Calculated properties

Q: What does GGA-PBEsol give for Zr6IrTeSe (#190)?
A: The DOS near E_F (about ±0.4 eV) is 0.697 states/eV per atom and the energy relative to the composition-weighted average of Zr6IrTe2 and Zr6IrSe2 in their P-62m forms is 13.68 meV/atom.

Q: What does GGA-PBEsol give for a Ge-for-Sb substitution (GeSb) in LaSn2Sb (#123) (on 1 of 8 sublattice sites)?
A: The DOS near E_F (about ±0.4 eV) is 0.619 states/eV per atom.

Task: estimate the r²SCAN result for a Pt-for-Cu substitution (PtCu) (site 1 of 2) in Ti8MnCu3 (#123) (on 1 of 12 sublattice sites).
Answer: DOS near E_F (about ±0.4 eV) 0.945 states/eV per atom

Task: estimate the GGA-PBEsol result for a Ge-for-Al substitution (GeAl) in InGaAlSb3 (#38) (on 1 of 4 sublattice sites).
Answer: DOS near E_F (about ±0.4 eV) 0.348 states/eV per atom

Q: What does HISS give for a neutral Cu-on-Y antisite in Mg2Y2Cu (C2/c) (30-atom cell)?
A: The DOS near E_F (about ±0.4 eV) is 0.595 states/eV per atom.

Task: estimate the GGA-PBEsol result for a neutral In vacancy (VIn) in BaAg3In4 (#123) (32-atom simulation cell).
Answer: DOS near E_F (about ±0.4 eV) 0.443 states/eV per atom

Task: estimate the DFT-LDA result for 6R-tantalum disulfide (remark: doubtful: a reported test of magnetic order or of stability may not show what is said of it).
Answer: DOS near E_F (about ±0.4 eV) 0.525 states/eV per atom

Task: estimate the AM05 result for Ca2PdCuAl4 (#38).
Answer: DOS near E_F (about ±0.4 eV) 0.399 states/eV per atom

Task: estimate the r2SCAN+D4 result for LaAg5 (#216).
Answer: DOS near E_F (about ±0.4 eV) 0.482 states/eV per atom

Q: What does HSE give for a Sn-for-Ta substitution (SnTa) in TiTa2 (#139) (on 1 of 18 sublattice sites)?
A: The DOS near E_F (about ±0.4 eV) is 1.100 states/eV per atom.

Task: estimate the HSE result for an Ag-for-In substitution (AgIn) in Ir3InAl2 (#123) (on 1 of 4 sublattice sites).
Answer: DOS near E_F (about ±0.4 eV) 0.196 states/eV per atom

Task: estimate the GGA-PBEsol result for a neutral Pd vacancy (VPd) (site 5 of 5) in HfPd14Ag (#123) (32-atom simulation cell).
Answer: DOS near E_F (about ±0.4 eV) 1.116 states/eV per atom